DFT results

Q: What does r2SCAN+rVV10 give for the ligand transfer F* + SiHCl(CH3)2 → H* + SiFCl(CH3)2, which hands H to a top Al atom (originally bonded to 2 O and 2 F) on fluorinated α-Al2O3 (0001) surface with an F coverage of 10.2 nm⁻² (simulation cell with a 1.37 nm² cross-section parallel to the surface) (remark: the starting site has a lower form)?
A: The hydrogen-aluminum distance in the transition-state geometry, for the bond that forms is 1.66 angstrom, the silicon-fluorine distance in the transition-state geometry, for the bond that forms is 1.95 angstrom, the interatomic Si-H distance in the activated complex (bond cleaved by the reaction) is 1.80 angstrom, the interatomic F-Al distance in the activated complex (bond cleaved by the reaction) is 1.76 angstrom and the lower bound for the TS imaginary mode (magnitude) is 113 cm-1.